First-principles data

Task: estimate the PET-OMat-S+D3(BJ) (machine-learned potential) result for TlGaSeTe [P-6m2].
Answer: volume per atom 30.5 Å^3/atom